Computed values

## Y₁₁PtF₃₆ in P1
DFT-r2SCAN results
volume per atom: 11.6 Å3/atom

## PdSn₇W₈O₃₂ in C2
DFT-r2SCAN results
volume per atom: 13.7 Å3/atom

## AgCrZrS₄ in Imma
r2SCANh results
volume per atom: 20.6 Å3/atom

## Ga2SbP in P-4m2
DFT-HSE06 results
volume per atom: 24.4 Å3/atom